DFT results

crystal	space group	method	mean electron effective mass [m_e]
BeZnSe₂	No. 26	PBEsol	0.17